First-principles data

Formula; Case; Method; Remark; Core-level C 1s binding-energy shift (relative to C bonded to 3 H and N in gaseous HMe-amd, 1.45 Å from its heavy neighbour) [eV]
α-cristobalite SiO2(101) with 4.9 single silanols per nm²; "C atom (in C4H11N2, which has no bond to the surface; bonded to 3 H and N; one of 2 alike) of reacted N,N'-dimethylacetamidine (turned into C4H11N2 (with H from the slab, with no bond to the surface)), coverage 0.61 per nm²"; PBEsol ΔSCF on r2SCAN+rVV10 geometries; "not checked against measurements; other products may be lower"; 0.52